- Ag$_{2}$BrCl (No. 166): GFN1-xTB (tight binding) incompressibility 57 GPa